Crystal; System; Method; Remark; Result
antipolar orthorhombic ZrO2 (Pbca) with 3.12% of the cations replaced by Al and 1.56% of the anions by Cl; stress-free, Zr31AlO63Cl SQS supercell, one configuration; r2SCAN+rVV10; -; "Bader charge of Al (average) 2.58 e; Bader charge of Zr (average) 2.69 e; Bader charge of O (average) -1.35 e; Bader charge of Cl (average) -0.78 e"
layered hexagonal (held flat) Al0.67Sc0.33N with Zn on 2.08% of the cation sites and Hf on 2.08% of the cation sites; stress-free, one quasi-random Al30Sc16HfZnN48 cell; r2SCAN+rVV10; -; "Bader charge of Al (average) 2.51 e; Bader charge of Sc (average) 1.88 e; Bader charge of Zn (average) 1.09 e; Bader charge of Hf (average) 2.36 e; Bader charge of N (average) -2.27 e"
tetragonal P42/nmc HfO2 with Al and V substituting 9.38% and 9.38% of the cations, respectively; stress-free, Hf26Al3V3O64 SQS supercell, one configuration; r2SCAN+rVV10; the tetragonal cell is distorted, and is tetragonal only on average; "Bader charge of Al (average) 2.59 e; Bader charge of Hf (average) 2.73 e; Bader charge of V (average) 2.36 e; Bader charge of O (average) -1.34 e"